DFT results

At the PBEsol level, hexagonal BCK (P6̄m2, #187) shows a crystal density of 3.014 g/cm3, an average nearest-neighbour interatomic distance of 2.048 Å, a lattice parameter a of 2.851 Å, a lattice constant c of 4.847 Å and a mean K-site bond distance (CN = 18) of 2.903 Å. At the r2SCAN level, NbFeSb (F-43m) (-2% biaxial strain in the (001) plane) shows a crystal density of 8.894 g/cm3, an average nearest-neighbour interatomic distance of 2.541 Å, a minimum first-shell distance around Nb of 2.541 Å, a distance from niobium to the furthest atom in its first coordination sphere of 2.541 Å and a relative change in the (001) interplanar spacing of 1.232 %. According to r2SCAN, NaNbSe3 (R-3) has a crystal density of 4.474 g/cm3, an average nearest-neighbour interatomic distance of 2.562 Å, a lattice parameter a of 6.783 Å, a lattice constant c of 19.72 Å and an average Se-site bond length (first coordination sphere) of 2.470 Å. According to r2SCAN, Ti5MoAl2C4 (P-3m1) has a crystal density of 4.799 g/cm3, an average nearest-neighbour interatomic distance of 2.226 Å, a lattice parameter a of 3.066 Å, a lattice constant c of 18.58 Å and a mean Mo-site bond distance (CN = 6) of 2.201 Å.